DFT results

| formula | symmetry | method | result |
|---|---|---|---|
| cubic LiMg2Ga | Fm-3m | r²SCAN | mean Bader charge (Li) 0.84 e; mean Bader charge (Mg) 1.41 e; mean Bader charge (Ga) -3.65 e |
| RuB2-type osmium diboride | - | r²SCAN | mean Bader charge (Os) 0.10 e; mean Bader charge (B) -0.05 e |
| cubic MgTaNi4 | F-43m | r²SCAN | mean Bader charge (Mg) 1.59 e; mean Bader charge (Ta) 1.00 e; mean Bader charge (Ni) -0.65 e |
| monoclinic Sr8RhAu2 | C2/m | r²SCAN | mean Bader charge (Sr) 0.98 e; mean Bader charge (Rh) -2.98 e; mean Bader charge (Au) -2.43 e |
| SbSeBr | Pnma | r2SCAN+rVV10 | mean Bader charge (Sb) 1.15 e; mean Bader charge (Se) -0.61 e; mean Bader charge (Br) -0.54 e |
| monoclinic K4CdZnGe2 | C2/m | r²SCAN | mean Bader charge (K) 0.73 e; mean Bader charge (Cd) -0.25 e; mean Bader charge (Zn) -0.20 e; mean Bader charge (Ge) -1.23 e |
| tetragonal VMn2Pd9 | P4/mmm | r²SCAN | mean Bader charge (V) 1.30 e; mean Bader charge (Mn) 0.96 e; mean Bader charge (Pd) -0.36 e |
| Ge5Se6 | C2/m | r²SCAN | mean Bader charge (Ge) 0.76 e; mean Bader charge (Se) -0.63 e |
| cubic RuCd2H6 | Fm-3m | r²SCAN | mean Bader charge (Ru) 0.08 e; mean Bader charge (Cd) 0.96 e; mean Bader charge (H) -0.34 e |
| tetragonal ScRu2Al2 | P4/mbm | r²SCAN | mean Bader charge (Sc) 1.52 e; mean Bader charge (Ru) -2.39 e; mean Bader charge (Al) 1.63 e |
| Ni7AlSn2As2 | I4/mmm | r²SCAN | mean Bader charge (Ni) -0.37 e; mean Bader charge (Al) 2.04 e; mean Bader charge (Sn) 0.41 e; mean Bader charge (As) -0.12 e |
| monoclinic C2H5ClCuO4 | P21/c | r2SCAN+rVV10 | mean Bader charge (Cu) 1.19 e; mean Bader charge (H) 0.43 e; mean Bader charge (C) 1.09 e; mean Bader charge (O) -1.22 e; mean Bader charge (Cl) -0.63 e |
| ScZr5Al6 | Immm | r²SCAN | mean Bader charge (Sc) 1.28 e; mean Bader charge (Zr) 0.75 e; mean Bader charge (Al) -0.84 e |
| CoAl2F9 | C2/m | r2SCAN+U | mean Bader charge (Co) 2.10 e; mean Bader charge (Al) 2.66 e; mean Bader charge (F) -0.82 e |
| cubic Cu3MgTe4 | P-43m | r²SCAN | mean Bader charge (Cu) 0.11 e; mean Bader charge (Mg) 1.62 e; mean Bader charge (Te) -0.49 e |
| orthorhombic Sr5Si2I2 | Cmce | r2SCAN+rVV10 | mean Bader charge (Sr) 1.33 e; mean Bader charge (Si) -2.39 e; mean Bader charge (I) -0.93 e |
| tetragonal Sc2Zr2SbAs | I4mm | r²SCAN | mean Bader charge (Sc) 1.45 e; mean Bader charge (Zr) 0.54 e; mean Bader charge (Sb) -1.99 e; mean Bader charge (As) -1.98 e |
| Ba4BiAsO | I4mm | r2SCAN+rVV10 | mean Bader charge (Ba) 1.31 e; mean Bader charge (Bi) -1.88 e; mean Bader charge (As) -1.91 e; mean Bader charge (O) -1.47 e |
| tetragonal BaPd2Bi2 | I4/mmm | r2SCAN+rVV10 | mean Bader charge (Ba) 1.30 e; mean Bader charge (Pd) -0.55 e; mean Bader charge (Bi) -0.10 e |
| NbAu3 | P4/mmm | r²SCAN | mean Bader charge (Nb) 1.14 e; mean Bader charge (Au) -0.38 e |
| trigonal BaCaMg2Si2 | P-3m1 | r²SCAN | mean Bader charge (Ba) 1.24 e; mean Bader charge (Ca) 1.28 e; mean Bader charge (Mg) 1.43 e; mean Bader charge (Si) -2.69 e |
| orthorhombic Nb3VMo8 | Immm | r²SCAN | mean Bader charge (Nb) 0.59 e; mean Bader charge (V) 0.71 e; mean Bader charge (Mo) -0.31 e |
| Sr2LaNpO6 | P21/c | r2SCAN+U | mean Bader charge (Sr) 1.61 e; mean Bader charge (La) 2.11 e; mean Bader charge (Np) 2.65 e; mean Bader charge (O) -1.33 e |
| rhombohedral Ag6TaF12 | R-3 | r²SCAN | mean Bader charge (Ag) 0.88 e; mean Bader charge (Ta) 3.27 e; mean Bader charge (F) -0.71 e |